Calculated properties

β-Si3N4(0001) surface with 6.0 NH2/nm² and 6.0 NH/nm², reaction N-H* + SiMe4 → N-SiMe3* + CH4 (first ligand exchange), A_cell = 1.50 nm²
functional: r2SCAN+rVV10
remark: this method missed its lab check on barriers
barrier height ΔE‡ referenced to the adsorbed reactant state: 2.35 eV
transition state energy E_TS referenced to the non-interacting reactants: 1.91 eV
reverse barrier from the adsorbed products: 3.03 eV
overall barrier E_b (biggest climb from any state to a downstream state, up to and including desorption): 2.35 eV

the reaction CH3CH* → CH2CH* + H* on Hf/N-terminated HfN(100)
functional: harmonic transition-state theory on r2SCAN+rVV10//rev-vdW-DF2
remark: the same calculation in rev-vdW-DF2 missed its lab check on barriers
base-10 logarithm of the forward reaction rate constant in s⁻¹ at 200 °C: 7.3
base-10 logarithm of the forward reaction rate constant in s⁻¹ at 300 °C: 8.2
base-10 logarithm of the forward reaction rate constant in s⁻¹ at 400 °C: 8.8
log10 of the site-normalized backward rate constant in s⁻¹ at unit coverages, 300 °C: 4.7

bare SrO-terminated tetragonal SrTiO3(001) after adsorption of 5.0 HBr per nm², 1.21 nm² slab cell
functional: r2SCAN+rVV10
remark: a rebuilt layer, which a real surface needn't reach
total number of ruptured back bonds in the cell: 12

gas-phase ion-pair formation e⁻ + NbCl5(SMe2) → NbCl4(SMe2)⁺ + Cl⁻ + e⁻
functional: ωB97M-V//ωB97X-D3(BJ)
remark: not checked against measurements
reaction threshold energy from thermochemistry at 0 K: 6.54 eV

amorphous In-Ga-Zn oxide (In:Ga:Zn = 1:4:1), O atom (bonded to 2 Ga and 1 Zn at 1.83 to 1.98 Å), defect-free, quenched sample 6
functional: LAK on r2SCAN geometries
remark: such values missed their lab check; a learned potential made the glass
¹⁷O NMR quadrupolar coupling parameter C_Q: 5.42 MHz

gas-phase dissociation Pt(C2Me2)(CO)2⁺ → Pt(C2Me2)(CO) + CO⁺, C2Me2: 2-butyne
functional: ωB97M-V//ωB97X-D3(BJ)
remark: not checked against measurements
E_diss at 0 K: 7.52 eV

Ruddlesden-Popper Sr4Ti3O10 with 1 La_Sr + 1 Na_Sr in a supercell of 2 formula units, lowest-energy arrangement found, stress-free relaxation, SG P1, a ≤ b per the ideal Ruddlesden-Popper cell, single domain at 0 K with strain fixed
functional: r2SCAN+rVV10 with PBEsol's Born charges and ε∞
remark: this method missed its lab check; the Ruddlesden-Popper cell can't hold tilts that may lower it; the cell is polar, so this may be a frozen ferroelectric's response; its force constants are noisier than usual
mean zero-frequency dielectric permittivity ε(0): 108
static κ along the a axis: 169
static dielectric constant along b: 129
zero-frequency relative permittivity for E ∥ c: 25.9

HfZrO4 in Pc, La on Zr's site next to Y on Hf's site, polar orthorhombic phase, Hf and Zr in alternate (001) planes, charge -1, spin 1/2, about C1 symmetry, nucleus: Zr with 7 O at 2.03 to 2.31 Å, 2.13 Å from the atom with the most spin
functional: r2SCAN on HSE06 geometries
remark: this charge is never the stable one; the isotropic part lacks core polarization; in a test radical the isotropic part was over 25% off the all-electron value
b(⁹¹Zr) (axial hf coupling, A∥ = a + 2b): -1.04 MHz

amorphous oxide of Ga and Zn in the atomic ratio 1:2, Ga atom (neighbours O at 1.89, 1.96, 1.98 and 2.08 Å; H at 1.63 Å; nearest metal Ga at 2.96 Å; 1.63 Å from the defect) at an O vacancy with one H 3.9 Å away (charge -1; as H on metal; the missing O was bonded to 1 Ga and 3 Zn; the metals nearest to the vacant site are Zn at 1.5 Å, Zn at 1.6 Å, Zn at 1.8 Å, Zn at 2.0 Å and Zn at 3.3 Å)
functional: LAK on r2SCAN geometries
remark: such values missed their lab check; a learned potential made the glass; metals trap two of the electrons, and in HSE06 such forms are almost never as stable as charge +1
⁷¹Ga NMR quadrupolar coupling parameter C_Q: -26.0 MHz
quadrupole asymmetry parameter η: 0.61

B2H6 on an isolated monolayer of WSe2, associative (non-dissociative) adsorption at 0.66 nm⁻²
functional: HSE06-D3//r2SCAN+rVV10
remark: not checked against measurements
binding energy to the surface (negative if bound): -0.35 eV

Si, substitutional iridium
functional: r2SCAN with HSE06 band edges
remark: unreliable, as a larger cell changes the relaxation energy greatly
relaxation energy E_rel (hole capture, initial charge 0): 0.22 eV

beta-Ga2O3 in C2/m, #12, defect pair of a lithium atom occupying a gallium lattice site and the oxygen vacancy, charge +1, spin 1/2, on the Ga site with 4 O at a mean 1.84 Å and the O site with 3 Ga at a mean 1.91 Å, about C1 symmetry, nucleus: Ga with 4 O at 1.83 to 1.86 Å, 3.34 Å from the atom with the most spin
functional: PBEsol on HSE06 geometries
⁶⁹Ga nuclear quadrupole coupling eQV_zz/h: 17.0 MHz
Voronoi spin population of the atom: -0.001 electrons